Simulation summary

Formula	Space group	Case	Functional	Remark	Result	measured
Janus PtSSe	-	2D sheet, 3 layers thick	PBE+D3(BJ)	-	mean nearest-neighbour (NN) spacing 2.449 Å; distance between the outermost atomic planes 12.13 Å; mean interlayer spacing ⟨d⟩ 4.796 Å	-
ZrSnSeS3	-	sheet	HSE06	doubtful: so small a gap may close between the k-points	theoretical energy band gap 0.09 eV	-
trigonal ordered Hf0.5Ti0.5Se2	P-3m1, No. 164	neutral interstitial O atom, 24-atom cell, μi = μi(pure element)	PBEsol	doubtful: it includes the strain energy of another functional's geometry	ΔEf -1.94 eV	-
B4 magnesium selenide (11-20)	-	6.3 Å thick	r2SCAN	-	mean nearest-neighbour (NN) spacing 2.512 Å; geometric slab thickness excluding atomic radii 4.446 Å; min. internuclear distance 2.487 Å	-
monoclinic ordered Mg0.5Zn0.5Te0.625Se0.375	Pm, No. 6	-	PBEsol	-	hole effective mass mh* harmonically averaged over directions 0.355 m₀	-
rock-salt silver chloride (110)	-	15.4 Å thick	HSE06@PBE	-	E_vac − E_CBM 4.23 eV	AgCl (Fm-3m): electron affinity = 3 eV
ZrO2	Pca21	(100) surface, 13.3 Å film	PBE	-	E_vac − E_CBM 3.58 eV	ZrO2 (phase not stated): electron affinity = 2.07 eV
monoclinic Zr2O2TeS	P21, No. 4	-	r2SCAN	-	bulk elastic modulus 122 GPa	-
trigonal Al2Mo3TiC2	P3m1, No. 156	neutral vacancy on the Ti sublattice, 32-atom cell, μi = μi(pure element)	PBEsol	-	ΔEf 4.57 eV	-
hexagonal ordered In0.25Ga0.75N	P63mc, No. 186	neutral vacancy on the Ga sublattice, 32 atoms per supercell	PBE	-	theoretical energy gap between occupied and unoccupied states 0.087 eV	-
tetragonal ordered CdSe0.5Te0.5	P-4m2, No. 115	neutral Se self-interstitial, (001)-oriented, in-plane biaxial strain of +2%, supercell size 32 atoms	PBE+D3(BJ)	-	theoretical largest Eg near the Fermi energy 0.672 eV; theoretical energy gap between occupied and unoccupied states 0.672 eV	-
fct PtCo (101)	-	6.5 Å thick	EAM (force field)	-	surface energy γ 2.41 J/m2	-
trigonal ScInCu2O4 (11-20)	P-3m1, No. 164	6.6 Å thick	PBE	-	ionisation energy 4.63 eV	-
tetragonal NbP (niobium phosphide)	I41md, No. 109	-	LDA	-	lattice parameter a 3.301 Å; length of lattice vector c 11.21 Å; ρ_calc 6.738 g/cm³; mean nearest-neighbour (NN) spacing 2.503 Å; min. internuclear distance 2.503 Å	a = 3.334, c = 11.378 Å (β, NbAs type), density = 6.5 g/cm³ (tetragonal, 298 K)
monoclinic Zn4CdMgO6	Cm, No. 8	-	MACE-MPA-0 (machine-learned potential)	-	mean atomic volume 13.0 Å^3/atom	-
orthorhombic Zr2Hf5N7	Immm, No. 71	-	r2SCAN	doubtful: it includes the strain energy of another functional's geometry	formation enthalpy -1.99 eV atom⁻¹	-
rhombohedral ordered Sn0.2Si0.8C	R3m, No. 160	neutral interstitial Cu atom, 40 atoms per supercell	PBEsol	-	theoretical largest Eg near the Fermi energy 0.915 eV; theoretical energy gap between occupied and unoccupied states 0.000 eV	-
tetragonal Fe2KAs2 (101)	I4/mmm, No. 139	3.6 Å thick	PBE	-	surface energy γ 0.79 J/m2	-
GaAl2P3	P3m1	-	HSE06@PBE	-	theoretical energy band gap 2.23 eV	-
rhombohedral GeSi2C2	R3m, No. 160	In-on-Si substitution (next to 3 C), doped with 8.33% indium	PBEsol	-	lattice parameter a 3.257 Å; length of lattice vector c 41.81 Å; average distance from the dopant site to its 3 nearest neighbors 2.202 Å; lattice volume change on a per-atom basis 3.519 %	-
tetragonal ordered HfSn0.5Si0.5O4	I-4m2, No. 119	neutral vacancy on the Hf sublattice (4-fold site), 48-atom cell, μi = μi(pure element)	PBE	-	ΔEf 16.40 eV	-
tetragonal ordered HfGe0.5Si0.5O4	I-4, No. 82	neutral vacancy on the Hf sublattice (site 2 of 2), 24 atoms per supercell	PBEsol	-	average outward displacement of the defect's nearest neighbors 0.197 Å; largest displacement magnitude among host-lattice atoms 0.462 Å	-
orthorhombic NiPd (001)	Pmmn, No. 59	10.8 Å thick	vdW-DF-cx	-	density of states within about 0.2 eV of the Fermi energy 1.756 states/eV per atom; spin polarization P close to the Fermi level -80.03 %; maximum spin magnetic moment on a single atom 0.842 μ_B	-
monoclinic Sn4Ni3 (001)	C2/m, No. 12	5.1 Å thick	PW91	doubtful: it includes the strain energy of another functional's geometry	surface energy γ 0.78 J/m2	-